Computed values

formula & symmetry & case & theory & result \\
\hline
KScO$_{2}$ & #166 & - & r2SCAN meta-GGA & Pugh's ductility index (B/G) 1.57; longitudinal wave speed c$_{L}$ 7.56 km s⁻¹; shear-wave speed c$_{s}$ 4.43 km s⁻¹; average elastic wave velocity v$_{m}$ 4.92 km s⁻¹; characteristic Debye temperature Θ 612 K; minimum lattice thermal conductivity 1.6 W m⁻¹ K⁻¹ \\
Cu$_{2}$ZrSe$_{3}$ & #11 & - & r2SCAN+rVV10 & atomic volume 21.7 Å³/atom \\
KNaTeBr$_{6}$ & #149 & - & r2SCAN+rVV10 & formation enthalpy -1.05 eV atom⁻¹ \\
NiCu$_{2}$Al$_{3}$ & #123 & - & r2SCAN meta-GGA & formation enthalpy -0.38 eV atom⁻¹ \\
V2WIr5 & Pbam & 193Ir Mössbauer spectrum & r2SCAN meta-GGA & average Mössbauer isomer shift (IS) referenced to iridium metal 0.85 mm/s \\
Ti$_{3}$Cu$_{2}$Ga$_{4}$ & #12 & - & r2SCAN meta-GGA & incompressibility 134 GPa \\
PdZn$_{5}$ & #59 & - & r2SCAN meta-GGA & imaginary part of the dielectric constant due to interband transitions at 0.5 eV 47; imaginary part of the dielectric constant due to interband transitions at 0.75 eV 39; imaginary part of the dielectric constant due to interband transitions at 1 eV 32; imaginary part of the dielectric constant due to interband transitions at 1.25 eV 24; imaginary part of the dielectric constant due to interband transitions at 1.5 eV 21; imaginary part of the dielectric constant due to interband transitions at 2 eV 16 \\
MoNi & #11 & - & r2SCAN meta-GGA & wavelength of the dip in reflectivity 470 nm; reflectivity at the dip 60 % \\
Sc$_{8}$Co$_{2}$In & #12 & - & r2SCAN meta-GGA & largest on-site spin moment (sphere-integrated) 0.82 Bohr magnetons \\
Na₂UF₈ & I4/mmm & - & r2SCAN meta-GGA & modulus of elasticity in shear 12.2 GPa; E 32.1 GPa; Poisson coefficient 0.31; density ρ 4.58 g cm⁻³; bulk modulus −V(∂P/∂V) 25.1 GPa; universal anisotropic index 2.9 \\
UW$_{4}$C$_{4}$ & #83 & - & r2SCAN meta-GGA & atomic volume 12.3 Å³/atom \\
ZnC$_{2}$H$_{6}$ & #14 & - & r2SCAN+rVV10 & atomic volume 9.2 Å³/atom \\